First-principles data

r2SCAN predicts that NaCuNb2S4 [R-3m, rhombohedral] has a magnetization M of 0.0 μ_B/atom.